Calculated properties

TlTiSbO6 in P312; r2SCAN; formation energy from the elements: -1.9 eV atom⁻¹